Cs2Sn2O5 in C2/m by r²SCAN -> avg. NN distance at the Cs site (4 neighbors) 3.128 Å